Task: estimate the DFT-HSE06 result for Li2CdSiSe2Te2 (C2).
Answer: calculated VBM–CBM gap 2.38 eV

Q: What does DFT-HSE06 give for ScMoN3 (Ama2, no. 40)?
A: The calculated VBM–CBM gap is 1.70 eV.

Q: What does AM05 give for RbLi2BiBr3Cl3 (P1, no. 1)?
A: The calculated VBM–CBM gap is 3.54 eV.

Task: estimate the HSE06+D3 result for Mg2H2O3 (P-3m1, no. 164) ([11-20] axis strained by -3%, remaining dimensions unchanged).
Answer: calculated VBM–CBM gap 5.97 eV

Q: What does HISS give for Mg2Cd3S5 (Imm2, no. 44)?
A: The calculated VBM–CBM gap is 3.21 eV.

Task: estimate the r²SCAN+D3(BJ) result for MgCdSnS3 (P3m1) (-0.5% biaxial strain in the (11-20) plane).
Answer: calculated VBM–CBM gap 0.82 eV

Task: estimate the DFT-HSE06 result for rubidium bisulfide (RbHS) (Cmc2_1, no. 36) (external pressure of 3 GPa).
Answer: calculated VBM–CBM gap 4.87 eV

Q: What does MS0 give for TaNbMo6 (P4/mmm)?
A: The calculated VBM–CBM gap is 0.00 eV.